Simulation summary

Cd2Mg2Te3S in Cm | r2SCAN meta-GGA | mean distance from Te to its 4 nearest neighbours: 2.804 Å | mean distance from S to its 4 nearest neighbours: 2.556 Å
Ti2Ag3 in I4/mmm | GGA-PBEsol | net magnetic moment: 0.3 μB/atom
rock-salt lead polonide(001) slab, 9.9 Å thick | rVV10 (remark: doubtful: it includes the strain energy of another functional's geometry) | surface energy: 0.4 J/m2
FeCo(110) slab in Pm-3m, 9.9 Å thick | EAM (force field) | surface energy: 1.8 J/m2
4H(a)-tantalum(IV) selenide, I on the Se site (site 1 of 4), substitution level 1/24 | HSE06+D3(BJ) | substitution energy: 0.0 eV
MoN (molybdenum mononitride) in P6_3/mmc, Zn on the Mo site (site 1 of 2), substitution level 1/16 | r2SCAN+SOC | density of states within about 0.4 eV of the Fermi level: 0.354 states/eV per atom
AgLaCaSe3(010) slab in P2_1/m, 8.3 Å thick | r2SCAN meta-GGA | ionization energy: 6.0 eV
ordered Ta2Se1.5S1.5 in Pm | LAK | density of states within about 0.4 eV of the Fermi level: 0.384 states/eV per atom
InAl7PAs7 in Cm, neutral In-on-Al antisite (site 2 of 5), 32-atom cell | DD-r2SCANH+SOC | calculated widest gap near the Fermi level: 2.038 eV | calculated gap between filled and empty levels: 2.038 eV
Ni2Ag2In5Bi in P3m1, (11-20) surface, 9.0 Å film | r2SCAN+rVV10 (remark: doubtful: it includes the strain energy of another functional's geometry) | surface energy: 0.7 J/m2
Mo2TaS3Se3 in Cm, neutral Se vacancy (site 2 of 3), 27-atom supercell | HSE06+D3(BJ) | density of states within about 0.4 eV of the Fermi level: 0.269 states/eV per atom
TaHfSSe3 in P3m1 | HSE06+D3(BJ) | density of states within about 0.4 eV of the Fermi level: 0.287 states/eV per atom
Ni2Ge3O8(110) slab in C2/m, 9.8 Å thick | rigid-ion Morse (force field) | surface energy: 1.7 J/m2
WTaS3Te, Br on the Te site in a sheet, substitution level 1/6 | HSE06 hybrid DFT | density of states within about 0.4 eV of the Fermi level: 0.291 states/eV per atom
Hf2MgC in R-3m, N on the C site, substitution level 1/13 | r2SCAN meta-GGA | substitution energy: -1.5 eV
Zr2Hf2N3 in P-1, neutral N vacancy (next to 3 Hf and 3 Zr), 28-atom supercell, referenced to the pure elements | HSE06 hybrid DFT (remark: doubtful: it includes the strain energy of another functional's geometry) | formation energy: 3.6 eV
Ca2ScOsO6 in P21/c | HSE06 hybrid DFT (remark: not the ground state) | volume: 12 Å³/atom
chalcopyrite zinc germanium diarsenide, Cr on the Ge site, substitution level 1/8 | BEEF-vdW | net spin moment of the cell: 2.002 μB | largest spin moment on one atom: 2.421 μB
Ga5In2Sb7 in R3m, neutral Sb vacancy (site 1 of 7), 42-atom supercell, referenced to the pure elements | DFT-LDA (remark: doubtful: it includes the strain energy of another functional's geometry) | formation energy: 3.2 eV
Fe8MoHf3 in Cm, neutral Hf vacancy (next to 12 Fe, 1 Hf and 3 Mo), 36-atom supercell, referenced to the pure elements | GGA-PBEsol | formation energy: 3.5 eV
Pt2CuGa in P4/mmm | HSE06 hybrid DFT | density of states within about 0.4 eV of the Fermi level: 0.184 states/eV per atom
Ti2Ge in I4/mcm, (101) surface, 15.6 Å film | WC (remark: doubtful: it includes the strain energy of another functional's geometry) | surface energy: 2.0 J/m2
Al2Au2Sr, (100)-oriented film, ~9 Å thick, indexed on the ordered crystal's axes, outermost Al replaced by Ga | HSE06 hybrid DFT | density of states within about 0.2 eV of the Fermi level: 0.516 states/eV per atom
CsCuBr3 (cesium tribromocuprate(II)) in I4/mmm | PET-OMat-S (machine-learned potential) (remark: without LO-TO splitting) | highest zone-center phonon frequency: 294 cm-1